First-principles data

bare Cu(111), reaction CoCp(CO)2 → Co(C5H5)(CO)* + CO* (dissociative adsorption), 0.88 nm² cell | r2SCAN+rVV10 (remark: a structure isn't fully relaxed) | d(Co–C) at the TS (bond cleaved) 2.42 Å | ν_i(TS), lower bound 211 cm⁻¹